Simulation summary

transition-state theory on HSE06-D3(BJ)//r2SCAN+rVV10 run on non-crystalline Al2O3 with 7.2 surface OH groups per square nanometer, reaction [C2H5S]* + Mo(CO)6 → [C2H5S]Mo(CO)5* + CO at a full inhibitor layer of ethanethiol (bound by EtSH + OH* → C2H5S* + H2O; 4.5 per nm²), less one molecule per cell,, A = 1.11 nm², P = 10 Pa (remark: not checked against measurements; one patch of a glass that a learned potential made; the slab has a lower form; with estimated vibrations) finished: log10 of the site-normalized net reaction rate in s⁻¹ at 150 °C, with competing channels neglected = -7.5, log10 of the site-normalized net reaction rate in s⁻¹ at 250 °C, with competing channels neglected = -6.0, log10 of the site-normalized net reaction rate in s⁻¹ at 350 °C, with competing channels neglected = -5.0
r2SCAN+rVV10//rev-vdW-DF2 run on CH2NH/Cu(111) adsorption system (remark: the same calculation in rev-vdW-DF2 missed its lab check on binding energies) finished: harmonic Gibbs free energy of adsorption at 10 Pa and 200 °C = 0.26 eV, harmonic Gibbs free energy of adsorption at 10 Pa and 300 °C = 0.49 eV, harmonic Gibbs free energy of adsorption at 10 Pa and 400 °C = 0.71 eV
GGA-PBEsol run on perovskite SrTiO3 with 1 N for O and 1 F for O in 8 formula units, lowest arrangement found, stress-free, space group P1, pseudocubic axes a ≤ b ≤ c, single domain at 0 K and fixed strain (remark: the same calculation in r2SCAN+rVV10 missed its lab check; a very soft mode makes the permittivity uncertain along one axis; functionals disagree on how polar it is; the cell is polar, so this may be a frozen ferroelectric's response; its symmetry isn't settled; omits the quantum motion that keeps real SrTiO3 non-polar) finished: ⟨εs⟩ = 302, static dielectric constant along a = 550, static permittivity in the b direction = 276, static dielectric constant along c = 82.3
HSE06 on r2SCAN geometries run on amorphous InGaO_x (In/Ga = 3/1), In atom (bonded to 6 O at 2.11 to 2.61 Å), defect-free, melt-quenched sample 4 (remark: such values missed their lab check, which had only other elements; a learned potential made the glass) finished: C_Q(¹¹⁵In) = 277 MHz
HISS run on interstitial H in amorphous In-Ga-O with an In/Ga atomic ratio of 1/2, 180-atom model no. 6 (remark: a learned potential made the glass; the activation energy is too high, to judge by measurements) finished: long-range Em from the lowest-energy site in the +1 charge state = 1.24 eV
transition-state theory on ωB97M(2)//PBE0-D3(BJ) run on gas-phase reaction Mg(tBu)2 → MgH(tBu) + Me2C=CH2 (remark: not checked against measurements) finished: log10 of the high-pressure-limit rate constant in s⁻¹ at 200 °C = -2.2, log10 of the high-pressure-limit rate constant in s⁻¹ at 300 °C = 0.7, log10 of the high-pressure-limit rate constant in s⁻¹ at 400 °C = 2.7
r²SCAN run on Cd at the Σ7 (321)[-111] symmetric tilt grain boundary in fcc Al, one solute atom per 1.19 nm² (remark: only its sign was checked against measurements) finished: Rice-Wang change in work of separation per solute atom, solute left in its as-cleaved position (negative if embrittling) = -0.17 eV, areal change in separation energy caused by the solute, with no solute rearrangement to other sites on the fracture surface = -0.02 J m⁻²
RPBE//rev-vdW-DF2 run on CuH_ads → Cu_ads + H_ads on θ-CuAl2(001), Al-terminated (remark: this method puts whole depositions too far uphill; the surface itself rearranges) finished: ΔE_rxn (species adsorbed separately) = 0.32 eV
LAK on r2SCAN geometries run on a-In–Ga–Zn–O with cation ratio In:Ga:Zn = 3:1:1, H atom (of a hydroxyl; nearest O at 0.972 and 2.05 Å; its O has In at 2.18 Å (which has 6 O), In at 2.30 Å (6 O), In at 2.42 Å (5 O)) at interstitial H (charge -1; as a hydroxyl; nearest metals In at 2.7 Å, In at 2.8 Å, In at 2.9 Å, In at 3.0 Å and Zn at 3.1 Å) (remark: such values missed their lab check, which had only other elements; a learned potential made the glass; metals trap two of the electrons, and in HSE06 such forms are almost never as stable as charge +1; includes a lasting rearrangement of the glass) finished: quadrupolar coupling C_Q(²H) = 0.274 MHz, quadrupolar asymmetry parameter ηQ = 0.03
HSE06 on r2SCAN geometries run on isolated Al atom dissolved in a-SiOₓ of composition x = 1.75, q = +1, cell-to-cell mean (remark: not checked against measurements; the glass is a bond-switching model) finished: overall barrier to travel 10 Å from the most stable position = 2.13 eV
LAK on r2SCAN geometries run on low-density a-InGaZnO4 (ρ = 5.53 g/cm³), In atom (neighbours O at 2.05, 2.09, 2.15 and 2.40 Å; nearest metal Ga at 2.89 Å; 1.83 Å from the defect) at an O vacancy (charge +1; the missing O was bonded to 1 In and 2 Ga; nearest metals Ga at 1.7 Å, In at 1.8 Å, Ga at 2.5 Å, Zn at 3.4 Å and In at 3.4 Å) (remark: not checked against measurements; a learned potential made the glass; the isotropic part lacks core polarization; this form is never the stable one in HSE06) finished: ¹¹⁵In Fermi contact hyperfine coupling = 1130 MHz, smallest-magnitude principal value of the ¹¹⁵In hyperfine tensor = 1063 MHz, principal value of A(¹¹⁵In) with the second-largest magnitude = 1070 MHz, ¹¹⁵In HFCC (largest-magnitude principal component) = 1255 MHz
r2SCAN+rVV10 run on 12.5% Ce-substituted polar orthorhombic ZrO2 (Pca21) with layer-by-layer dopant filling of adjacent cation planes normal to b, no applied stress or strain, modeled with a Zr28Ce4O64 cell finished: Born effective charge Z* of Ce (average) = 5.53 e, Born effective charge Z* of Zr (average) = 5.44 e, Born effective charge Z* of O (average) = -2.73 e